According to PBEsol, monoclinic Nb2RuTe4(110) surface [C2/m] (film thickness 10.6 Å) has a work function of 4.5 eV.